DFT results

## a shorted capacitor of monoclinic (P21/c) Hf0.5Zr0.5O2 (001) between Ta-ended TaN(111) electrodes, 8 cation planes thick, ordered alloy, clamped to the polar phase's lattice, twofold axis a along the polar phase's long axis, rock-salt TaN strained to fit the film, abrupt single-domain model
PBEsol with a finer k-mesh on r²SCAN+rVV10 geometries results
remark: not checked against measurements; an electrode reconstructed in the reference capacitor
energy relative to the same capacitor with a polar film: -40 meV per formula unit

## shorted MIM capacitor with a monoclinic (P21/c) Hf0.5Zr0.5O2(001) dielectric and Pt(110) electrodes, 8 cation planes thick, ordered alloy, clamped to the polar phase's lattice, twofold axis a along the polar phase's long axis, fcc Pt strained to fit the film, abrupt single-domain model
RPBE on r²SCAN+rVV10 geometries results
remark: not checked against measurements; the electrode is strained by up to 5.7%; an electrode reconstructed; an electrode reconstructed in the reference capacitor
energy relative to the same capacitor with a polar film: -86 meV per formula unit
part of the energy relative to the polar capacitor that comes from the two interfaces and the field: -0.12 J/m²

## shorted capacitor of tetragonal (P42/nmc) HfO2 (100) between O-ended RuO2(100) electrodes, 8 cation planes thick, clamped to the polar phase's lattice, pseudocubic indices, fourfold axis in the plane along the polar phase's long axis, rutile RuO2 strained to fit the film, abrupt single-domain model
PBEsol with a finer k-mesh on r²SCAN+rVV10 geometries results
remark: not checked against measurements; the film's middle turned polar; an electrode reconstructed; an energy is sensitive to spin; an electrode reconstructed in the reference capacitor
energy relative to the same capacitor with a polar film: -43 meV per formula unit

## Ni(001)/Hf0.5Zr0.5O2(100)/Ni(001) heterostructure in short circuit with Hf0.5Zr0.5O2 in the P42/nmc phase, 8 cation planes thick, ordered alloy, clamped to the polar phase's lattice, pseudocubic indices, fourfold axis in the plane along the polar phase's long axis, fcc Ni strained to fit the film, abrupt single-domain model
LDA on r²SCAN+rVV10 geometries results
remark: not checked against measurements
energy relative to the same capacitor with a polar film: 77 meV per formula unit
part of the energy relative to the polar capacitor that comes from the two interfaces and the field: 0.19 J/m²